According to r2SCAN, KPr(SO4)2 [P-1] has a hole mass (at 6° from a) of 5.3 m_e and a hole mass (at 14° from [01−1]) of 48 m_e.

At the r2SCAN level, Sr2Y2Si2O [I4/mmm] shows an absorption of a small sphere in water (400 to 700 nm) of 17 μm²/μm³ and an absorption of a small sphere in water (700 to 1350 nm) of 5.1 μm²/μm³.

At the r2SCAN+rVV10 level, C4H10BaN8O6 [P-1] shows a bulk over shear modulus of 2.57, a longitudinal sound speed of 4.03 km/s, a transverse sound speed of 2.04 km/s, a mean sound speed of 2.29 km/s, a Debye temperature of 318 K and a minimum lattice thermal conductivity of 0.99 W/(m K).

According to r2SCAN, Zr5Si2As2 [Cmce] has an interband ε2 (0.5 eV) of 67, an interband ε2 (0.75 eV) of 48, an interband ε2 (1 eV) of 37, an interband ε2 (1.25 eV) of 29, an interband ε2 (1.5 eV) of 21 and an interband ε2 (2 eV) of 14.